Calculated properties

- Cs4VCl6 (P4/mnc): r2SCAN+U+rVV10 mean net atomic charge of Cs from Bader analysis 0.86 e, mean net atomic charge of V from Bader analysis 1.44 e, mean net atomic charge of Cl from Bader analysis -0.81 e